Computed values

[DFT (PBEsol)] In3AlPAs3 [P3m1] (remark: without LO-TO splitting): highest Γ-point phonon frequency = 357 cm^-1